{"formula": "PtIn8O8", "sg": "Fm-3m", "case": "mobile holes (h⁺)", "xc": "r2SCAN+SOC", "remark": "The undoped crystal's own electrons and holes change the coefficient by 10 μV/K or more up to 10¹⁸ per cm³ at 900 K, and the second set's often at heavier doping and lower temperature too. Those values hang on the gap, and on giving electrons and holes the same relaxation time. r2SCAN usually makes a gap too narrow. HSE06 gives these bands a gap of 1.66 eV", "Seebeck coefficient at 300 K (doping 1e+18 per cm³) [μV/K]": 752, "Seebeck coefficient at 300 K (doping 1e+19 per cm³) [μV/K]": 554, "Seebeck coefficient at 300 K (doping 1e+20 per cm³) [μV/K]": 356, "Seebeck coefficient at 300 K (doping 1e+21 per cm³) [μV/K]": 161}
{"formula": "wurtzite-stannite copper cadmium germanium sulfide", "sg": "Pmn21", "case": "electrons in the conduction band", "xc": "r2SCAN+SOC", "remark": "The undoped crystal's own electrons and holes change the coefficient by 10 μV/K or more up to 10¹⁸ per cm³ at 900 K, and the second set's often at heavier doping and lower temperature too. Those values hang on the gap, and on giving electrons and holes the same relaxation time. r2SCAN usually makes a gap too narrow. HSE06 gives these bands a gap of 1.67 eV", "Seebeck coefficient at 300 K (doping 1e+18 per cm³) [μV/K]": -259, "Seebeck coefficient at 300 K (doping 1e+19 per cm³) [μV/K]": -99, "Seebeck coefficient at 300 K (doping 1e+20 per cm³) [μV/K]": -29}
{"formula": "Bi2Ge2O7", "sg": "C2/m", "case": "holes", "xc": "HSE06+SOC", "Seebeck coefficient at 300 K (doping 1e+18 per cm³) [μV/K]": 580, "Seebeck coefficient at 300 K (doping 1e+19 per cm³) [μV/K]": 382, "Seebeck coefficient at 300 K (doping 1e+20 per cm³) [μV/K]": 190, "Seebeck coefficient at 300 K (doping 1e+21 per cm³) [μV/K]": 57}
{"formula": "BaGeTeO6", "sg": "P-31c", "case": "electrons", "xc": "r2SCAN+SOC", "Seebeck coefficient at 300 K (doping 1e+18 per cm³) [μV/K]": -404, "Seebeck coefficient at 300 K (doping 1e+19 per cm³) [μV/K]": -213, "Seebeck coefficient at 300 K (doping 1e+20 per cm³) [μV/K]": -73}
{"formula": "Cd4BeSe5", "sg": "I-4", "case": "electrons", "xc": "HSE06+SOC", "Seebeck coefficient at 300 K (doping 1e+18 per cm³) [μV/K]": -243, "Seebeck coefficient at 300 K (doping 1e+19 per cm³) [μV/K]": -87, "Seebeck coefficient at 300 K (doping 1e+20 per cm³) [μV/K]": -23}
{"formula": "lithium cadmium borate", "sg": "P-1", "case": "mobile holes (h⁺)", "xc": "HSE06+SOC", "Seebeck coefficient at 300 K (doping 1e+18 per cm³) [μV/K]": 770, "Seebeck coefficient at 300 K (doping 1e+19 per cm³) [μV/K]": 572, "Seebeck coefficient at 300 K (doping 1e+20 per cm³) [μV/K]": 374, "Seebeck coefficient at 300 K (doping 1e+21 per cm³) [μV/K]": 182}
{"formula": "Cs2LiAsO4", "sg": "Cmc21", "case": "electrons in the conduction band", "xc": "HSE06+SOC", "Seebeck coefficient at 300 K (doping 1e+18 per cm³) [μV/K]": -382, "Seebeck coefficient at 300 K (doping 1e+19 per cm³) [μV/K]": -193, "Seebeck coefficient at 300 K (doping 1e+20 per cm³) [μV/K]": -59}
{"formula": "orthorhombic digallium triselenide", "case": "mobile holes (h⁺)", "xc": "HSE06+SOC", "Seebeck coefficient at 300 K (doping 1e+18 per cm³) [μV/K]": 547, "Seebeck coefficient at 300 K (doping 1e+19 per cm³) [μV/K]": 351, "Seebeck coefficient at 300 K (doping 1e+20 per cm³) [μV/K]": 169, "Seebeck coefficient at 300 K (doping 1e+21 per cm³) [μV/K]": 36}